DFT results

- TaNb6Mo2 (space group C2/m), (100) surface, 4.9 Å film: PBEsol surface energy 2.94 J/m^2
- ordered Hf0.5Ti0.5Te2(110) surface (space group No. 74), 8.3 Å film: HSE06 (remark: doubtful: it includes the strain energy of another functional's geometry) surface energy 0.33 J/m^2